{"compound": "hexagonal Li3P", "space_group": "P63/mmc", "method": "DFT-r2SCAN", "remark": "doubtful: it includes the strain energy of another functional's geometry", "formation energy [eV/atom]": -0.79}
{"compound": "Ba3SrF4Cl4", "space_group": "I4mm", "method": "r²SCAN+rVV10", "remark": "doubtful: it includes the strain energy of another functional's geometry", "formation energy [eV/atom]": -3.68}
{"compound": "SnTiS2Se2", "space_group": "Pm, #6", "system": "sheet, 1 layer", "method": "MACE-MPA-0 (machine-learned potential)", "remark": "doubtful: it includes the strain energy of another functional's geometry", "formation energy [eV/atom]": -0.72}
{"compound": "Ga3In2Sb5", "space_group": "Imm2, #44", "method": "MACE-MPA-0 (machine-learned potential)", "formation energy [eV/atom]": -0.14}
{"compound": "Zn2Mg2S3Se", "space_group": "P3m1, #156", "method": "DFT-r2SCAN", "remark": "doubtful: it includes the strain energy of another functional's geometry", "formation energy [eV/atom]": -1.27}
{"compound": "AsPS3", "space_group": "P2_1/c, #14", "method": "PET-OMat-S+D3(BJ) (machine-learned potential)", "formation energy [eV/atom]": -0.23}
{"compound": "GaAl3Be2O8", "space_group": "Pm, #6", "method": "DFT-PBE", "formation energy [eV/atom]": -2.67}
{"compound": "BiSn3Ni3", "space_group": "Cm, #8", "method": "MACE-MPA-0 (machine-learned potential)", "formation energy [eV/atom]": -0.17}